aqueous cleavage of the Si-O bond of Si(CH2NH2)(OH)2-OSiH3 (a cluster model of a low-k film or a silane's monolayer) by HF with H3O⁺, 3 extra explicit H2O, [preassociated etchant] = 1 M, associative mechanism by ωB97M-V/C-PCM//B3LYP-D4 (remark: this method missed its lab check) => Gibbs energy of activation at 25 °C taken as the largest increase from the reactants or any preceding minimum 26.2 kJ/mol, decadic logarithm of the Eyring–Polanyi rate per bond in s⁻¹ at 25 °C with the pre-formed etchant complex at 1 mol dm⁻³ 8.2
aqueous cleavage of the Si-O bond of SiF-O at a corner of the cage Si4O6, whose other corners bear H (a cluster model of SiO2) by acid hydrolysis with H3O⁺, 3 additional explicit water molecules, 1 M etchant, associative mechanism by LC-ωPBE-D3(BJ)/SMD//B3LYP-D4 (remark: this method missed its lab check; probably too high, as the hydronium must stay beside the bond) => Gibbs energy of activation at 25 °C taken as the largest increase from the reactants or any preceding minimum 64.3 kJ/mol, common logarithm of the transition-state theory (TST) rate per bond per second in 1 molar etchant at 25 °C 1.5
Ge-Cl cleavage by OH⁻(aq) in Ge(OH)3-Cl, 3 additional explicit water molecules, 1 M etchant, associative pathway, not the lowest path found by ωB97M-V/SMD//B3LYP-D4 (remark: this method missed its lab check) => Gibbs energy of activation at 25 °C taken as the largest increase from the reactants or any preceding minimum 35.7 kJ/mol
the aqueous cleavage of the Si-O bond of Si(OH)3-OTi(OH)3 (a cluster model of a silicate of Ti) by HF with H3O⁺, 3 further explicit waters, etchant at 1 mol/L, its parts already together, associative path by r2SCAN-D4/SMD//B3LYP-D4 (remark: this method missed its lab check; the metal has fewer neighbors than in many solids, so may react far more easily than its film; the metal may hold too few waters; forms with a further bridge, which can be much lower, were left out) => Gibbs energy of activation at 25 °C taken as the largest increase from the reactants or any preceding minimum 37.5 kJ/mol, decadic logarithm of the Eyring–Polanyi rate per bond in s⁻¹ at 25 °C with the pre-formed etchant complex at 1 mol dm⁻³ 6.2
nucleophilic cleavage of the Si–O bond of Si(OH)3–OHf(OH)3, a molecular model of hafnium silicate, by the F⁻ ion in water, 3 additional explicit water molecules, 1 M etchant, associative mechanism by PBE0-D3(BJ)/SMD//B3LYP-D4 (remark: this method missed its lab check; the metal has fewer neighbors than in many solids, so may react far more easily than its film; the metal may hold too few waters; forms with a further bridge, which can be much lower, were left out) => Gibbs energy of activation at 25 °C taken as the largest increase from the reactants or any preceding minimum 71.0 kJ/mol, common logarithm of the transition-state theory (TST) rate per bond per second in 1 molar etchant at 25 °C 0.4
the aqueous cleavage of the Ge-Si bond of Ge(OH)3-SiH3 (a cluster model of SiGe) by HF2⁻, 3 further explicit waters, etchant at 1 mol/L, associative path by LC-ωPBE-D3(BJ)/SMD//B3LYP-D4 (remark: this method missed its lab check; ωB97M-V's barriers for Ge and SiGe are far above those from measured etch rates) => Gibbs energy of activation at 25 °C taken as the largest increase from the reactants or any preceding minimum 168.2 kJ/mol, common logarithm of the transition-state theory (TST) rate per bond per second in 1 molar etchant at 25 °C -16.7
the aqueous cleavage of the Si-O bond of SiF3-OSiH3 (a cluster model of SiO2) by water (helped by H2PO4⁻), 3 further explicit waters, etchant at 1 mol/L, an alternative to the lowest path found, associative path by ωB97M-V/SMD//B3LYP-D4 (remark: this method missed its lab check) => Gibbs energy of activation at 25 °C taken as the largest increase from the reactants or any preceding minimum 54.5 kJ/mol
scission of the Si-N bond of Si(OH)3-NH2 (a Si3N4 model cluster) by OH⁻ in aqueous solution, 3 additional explicit water molecules, 1 M etchant, associative mechanism by ωB97M-V/SMD//B3LYP-D4 (remark: this method missed its lab check; ωB97M-V's Si-N barriers are far below those from measured etch rates) => Gibbs energy of activation at 25 °C taken as the largest increase from the reactants or any preceding minimum 46.8 kJ/mol, common logarithm of the transition-state theory (TST) rate per bond per second in 1 molar etchant at 25 °C 4.6, log10 k_Eyring (second order, per bond, k in L mol⁻¹ s⁻¹, dilute limit, 25 °C) 5.5
the aqueous cleavage of the Ge-O bond of Ge(OH)3-OSiH3 (a cluster model of SiGe's oxide) by H3PO4, 3 further explicit waters, etchant at 1 mol/L, associative path by ωB97M-V/SMD//B3LYP-D4 (remark: this method missed its lab check) => Gibbs energy of activation at 25 °C taken as the largest increase from the reactants or any preceding minimum 38.9 kJ/mol, common logarithm of the transition-state theory (TST) rate per bond per second in 1 molar etchant at 25 °C 6.0, log10 k_Eyring (second order, per bond, k in L mol⁻¹ s⁻¹, dilute limit, 25 °C) 6.0
the aqueous cleavage of the Si-H bond of Si(SiH3)(NH2)(OH)-H (a cluster model of silicon with nitrogen) by HF, 3 further explicit waters, etchant at 1 mol/L, associative path by DLPNO-CCSD(T)/CBS//B3LYP-D4 plus ωB97M-V/SMD solvation (remark: this method missed its lab check; probably overstates the barrier, as another protonated group would leave first) => activation free energy at 25 °C (largest rise from the reactants or any earlier minimum, on or off the pathway) 109.7 kJ/mol, common logarithm of the transition-state theory (TST) rate per bond per second in 1 molar etchant at 25 °C -6.4
the aqueous cleavage of the Si-O bond of Si(OSiH3)2(CH3)-OSiH3 (a cluster model of a low-k organosilicate) by HF with H3O⁺, 3 further explicit waters, etchant at 1 mol/L, its parts already together, an alternative to the lowest path found, associative path by PBE0-D3(BJ)/SMD//B3LYP-D4 (remark: this method missed its lab check) => Gibbs energy of activation at 25 °C taken as the largest increase from the reactants or any preceding minimum 90.3 kJ/mol
In–As bond cleavage in In(OH)2(H2O)-AsH2 (a cluster model of InAs) by H2SO4 in aqueous solution, with 3 extra waters treated explicitly, 1 mol L⁻¹ preassembled etchant, metal first coordinates the incoming group by r2SCAN-D4/SMD//B3LYP-D4 (remark: this method missed its lab check; the metal has fewer neighbors than in many solids, so may react far more easily than its film; the metal may hold too few waters; ωB97M-V's barriers on metals are below measured ones) => Gibbs energy of activation at 25 °C taken as the largest increase from the reactants or any preceding minimum 89.8 kJ/mol, decadic logarithm of the Eyring–Polanyi rate per bond in s⁻¹ at 25 °C with the pre-formed etchant complex at 1 mol dm⁻³ -2.9
scission of the Si-N bond of Si(NH2)2(OH)-NHSiH3 (a Si3N4 model cluster) by HF2⁻ in aqueous solution, 3 additional explicit water molecules, 1 M etchant, associative mechanism by PBE0-D3(BJ)/SMD//B3LYP-D4 (remark: this method missed its lab check; probably overstates the barrier, as another protonated group would leave first; ωB97M-V's Si-N barriers are far below those from measured etch rates) => Gibbs energy of activation at 25 °C taken as the largest increase from the reactants or any preceding minimum 74.7 kJ/mol, common logarithm of the transition-state theory (TST) rate per bond per second in 1 molar etchant at 25 °C -0.3
Ge-O bond breaking by HF(aq) plus H3O⁺(aq) in GeO2 modeled as a GeCl(OH)2-OGeH3 cluster, 3 extra explicit H2O, [preassociated etchant] = 1 M, associative mechanism by PBE0-D3(BJ)/SMD//B3LYP-D4 (remark: this method missed its lab check) => Gibbs energy of activation at 25 °C taken as the largest increase from the reactants or any preceding minimum 41.3 kJ/mol, decadic logarithm of the Eyring–Polanyi rate per bond in s⁻¹ at 25 °C with the pre-formed etchant complex at 1 mol dm⁻³ 5.6
aqueous oxidation of the Si-H bond of Si(SiH3)3-H (a cluster model of silicon) by peracetic acid with HF, 3 additional explicit water molecules, 1 M preassociated etchant, single-step oxidation by r2SCAN-D4/SMD//B3LYP-D4 (remark: this method missed its lab check; B3LYP-D4 and ωB97M-V disagree, so the saddle may be misplaced) => Gibbs energy of activation at 25 °C taken as the largest increase from the reactants or any preceding minimum 74.8 kJ/mol, decadic logarithm of the Eyring–Polanyi rate per bond in s⁻¹ at 25 °C with the pre-formed etchant complex at 1 mol dm⁻³ -0.3
Si–O bond cleavage in Si(OH)3-OSi(OH)3 (a cluster model of SiO2) by H3PO4 in aqueous solution, 3 additional explicit water molecules, 1 M etchant, associative mechanism by ωB97M-V/C-PCM//B3LYP-D4 (remark: this method missed its lab check) => Gibbs energy of activation at 25 °C taken as the largest increase from the reactants or any preceding minimum 69.2 kJ/mol, common logarithm of the transition-state theory (TST) rate per bond per second in 1 molar etchant at 25 °C 0.7
Si–O bond cleavage in Si(OH)2F-OSiH3 (a cluster model of SiO2) by HCl in aqueous solution, microsolvated by 3 additional H2O, c(preassociated etchant) = 1 mol/L, competing associative path, not the lowest path found by ωB97M-V/SMD//B3LYP-D4 (remark: this method missed its lab check) => Gibbs energy of activation at 25 °C taken as the largest increase from the reactants or any preceding minimum 87.9 kJ/mol
aqueous-phase H2O2 oxidation of the Ge-Ge bond in a GeH(GeH3)(SiH3)-GeH3 cluster representing SiGe, extra explicit H2O: 3, etchant: 1 mol/L, mechanism: one-step oxidation by ωB97M-V/SMD//B3LYP-D4 (remark: this method missed its lab check; B3LYP-D4 and ωB97M-V disagree, so the saddle may be misplaced; probably too high, as this functional overestimates saddles with a long O-O bond; ωB97M-V's barriers for Ge and SiGe are far above those from measured etch rates) => Gibbs energy of activation at 25 °C taken as the largest increase from the reactants or any preceding minimum 183.0 kJ/mol, common logarithm of the transition-state theory (TST) rate per bond per second in 1 molar etchant at 25 °C -19.3, log10 k_Eyring (second order, per bond, k in L mol⁻¹ s⁻¹, dilute limit, 25 °C) -19.3
aqueous cleavage of the P-O bond of [PH(O)2-OPH(O)2]²⁻ by water, direct mechanism in pure water, no adduct, 3 extra explicit H2O, alternative to the lowest-energy path found by r2SCAN-D4/SMD//B3LYP-D4 (remark: this method missed its lab check; continuum solvation is poor at so high a charge) => Gibbs energy of activation at 25 °C taken as the largest increase from the reactants or any preceding minimum 123.3 kJ/mol
the aqueous cleavage of the Si-P bond of SiH2(OH)-PH2 (a cluster model of phosphorus-doped silicon) by HF2⁻, 3 further explicit waters, etchant at 1 mol/L, associative path by DLPNO-CCSD(T)/CBS//B3LYP-D4 plus ωB97M-V/SMD solvation (remark: this method missed its lab check; rough, as its top isn't a saddle) => Gibbs energy of activation at 25 °C taken as the largest increase from the reactants or any preceding minimum 53.5 kJ/mol, common logarithm of the transition-state theory (TST) rate per bond per second in 1 molar etchant at 25 °C 3.4
the aqueous cleavage of the Si-O bond of SiF3-OSi(OH)3 (a cluster model of SiO2) by water (helped by NH3), 3 further explicit waters, etchant at 1 mol/L, associative path by PBE0-D3(BJ)/SMD//B3LYP-D4 (remark: this method missed its lab check) => Gibbs energy of activation at 25 °C taken as the largest increase from the reactants or any preceding minimum 63.1 kJ/mol, common logarithm of the transition-state theory (TST) rate per bond per second in 1 molar etchant at 25 °C 1.7
aqueous oxidation of the Si-Si bond of SiH2(OH)-SiH2PH2 (a cluster model of phosphorus-doped silicon) by H2O2, stepwise oxidation mechanism, 3 additional explicit waters, etchant concentration 1 mol/L by DLPNO-CCSD(T)/CBS//B3LYP-D4 plus ωB97M-V/SMD solvation (remark: this method missed its lab check) => Gibbs energy of activation at 25 °C taken as the largest increase from the reactants or any preceding minimum 95.8 kJ/mol, common logarithm of the transition-state theory (TST) rate per bond per second in 1 molar etchant at 25 °C -4.0
the aqueous cleavage of the Hf-O bond of HfF3-OSi(OH)3 (a cluster model of a silicate of Hf) by OH⁻, 3 further explicit waters, etchant at 1 mol/L, hydrolysis by ωB97M-V/C-PCM//B3LYP-D4 (remark: this method missed its lab check; rough, as its top isn't a saddle; the metal has fewer neighbors than in many solids, so may react far more easily than its film; the metal may hold too few waters; ωB97M-V's barriers on metals are below measured ones; forms with a further bridge, which can be much lower, were left out) => Gibbs energy of activation at 25 °C taken as the largest increase from the reactants or any preceding minimum 79.7 kJ/mol, common logarithm of the transition-state theory (TST) rate per bond per second in 1 molar etchant at 25 °C -1.2
H3PO4-assisted hydrolysis of the Si–N bond in the silicon nitride cluster model SiF3-NH2 in aqueous solution, 3 additional explicit water molecules, 1 M etchant, associative mechanism by PBE0-D3(BJ)/SMD//B3LYP-D4 (remark: this method missed its lab check; ωB97M-V's Si-N barriers are far below those from measured etch rates) => activation free energy at 25 °C (largest rise from the reactants or any earlier minimum, on or off the pathway) 62.2 kJ/mol, common logarithm of the transition-state theory (TST) rate per bond per second in 1 molar etchant at 25 °C 1.9
splitting of Si(OH)3–CH3 (a cluster mimicking low-k organosilica) at the Si–C bond by H3PO4 under aqueous conditions, 3 additional explicit water molecules, 1 M etchant, direct pathway without an adduct, not the lowest path found by ωB97M-V/SMD//B3LYP-D4 (remark: this method missed its lab check) => Gibbs energy of activation at 25 °C taken as the largest increase from the reactants or any preceding minimum 188.4 kJ/mol
aqueous cleavage of the Si-O bond of Si(OH)-O at a bridgehead of the cage Si(OSiH2O)3SiH (a cluster model of SiO2) by OH⁻, 3 additional explicit water molecules, 1 M etchant, associative mechanism by LC-ωPBE-D3(BJ)/SMD//B3LYP-D4 (remark: this method missed its lab check) => Gibbs energy of activation at 25 °C taken as the largest increase from the reactants or any preceding minimum 63.2 kJ/mol, common logarithm of the transition-state theory (TST) rate per bond per second in 1 molar etchant at 25 °C 1.7
Si–N bond cleavage in Si(NH2)3-NHCH3 (a cluster model of SiCN) by H3PO4 in aqueous solution, 3 additional explicit water molecules, 1 M etchant, associative mechanism by LC-ωPBE-D3(BJ)/SMD//B3LYP-D4 (remark: this method missed its lab check; probably overstates the barrier, as another protonated group would leave first; ωB97M-V's Si-N barriers are far below those from measured etch rates) => Gibbs energy of activation at 25 °C taken as the largest increase from the reactants or any preceding minimum 47.4 kJ/mol, common logarithm of the transition-state theory (TST) rate per bond per second in 1 molar etchant at 25 °C 4.5
aqueous cleavage of the Hf-O bond of Hf(OH)3-OAl(OH)2(H2O) (a cluster model of doped or mixed HfO2) by water, model with 3 extra explicit waters, bond hydrolysis in pure water by r2SCAN-D4/SMD//B3LYP-D4 (remark: this method missed its lab check; the metal has fewer neighbors than in many solids, so may react far more easily than its film; the metal may hold too few waters; ωB97M-V's barriers on metals are below measured ones; forms with a further bridge, which can be much lower, were left out) => Gibbs energy of activation at 25 °C taken as the largest increase from the reactants or any preceding minimum 54.0 kJ/mol, per-bond log10 TST rate (rate in s⁻¹) in water alone at T = 25 °C 3.3
aqueous hydrolysis of [GeF4-F]⁻ at its Ge–F bond with the help of HF, 3 additional explicit water molecules, 1 M etchant, associative pathway, not the lowest path found by ωB97M-V/C-PCM//B3LYP-D4 (remark: this method missed its lab check) => Gibbs energy of activation at 25 °C taken as the largest increase from the reactants or any preceding minimum 75.8 kJ/mol
the aqueous cleavage of the Si-Si bond of Si(OSiH3)(SiH3)(OH)-SiH3 (a cluster model of silicon with oxygen) by OH⁻, 3 further explicit waters, etchant at 1 mol/L, associative path by ωB97M-V/C-PCM//B3LYP-D4 (remark: this method missed its lab check) => Gibbs energy of activation at 25 °C taken as the largest increase from the reactants or any preceding minimum 47.5 kJ/mol, common logarithm of the transition-state theory (TST) rate per bond per second in 1 molar etchant at 25 °C 4.5
the aqueous cleavage of the Si-O bond of SiF3-OSi(OH)F2 (a cluster model of SiO2) by HF, 3 further explicit waters, etchant at 1 mol/L, associative path by PBE0-D3(BJ)/SMD//B3LYP-D4 (remark: this method missed its lab check) => Gibbs energy of activation at 25 °C taken as the largest increase from the reactants or any preceding minimum 24.3 kJ/mol, common logarithm of the transition-state theory (TST) rate per bond per second in 1 molar etchant at 25 °C 8.5
aqueous cleavage of the Si-Si bond of SiF-Si at a corner of a ten-atom cage cut from silicon and capped with H, as on a (111) face (a cluster model of silicon) by water, 3 additional explicit water molecules, pure water, associative mechanism by LC-ωPBE-D3(BJ)/SMD//B3LYP-D4 (remark: this method missed its lab check; a lower path may exist) => Gibbs energy of activation at 25 °C taken as the largest increase from the reactants or any preceding minimum 117.9 kJ/mol, per-bond log10 TST rate (rate in s⁻¹) in water alone at T = 25 °C -7.9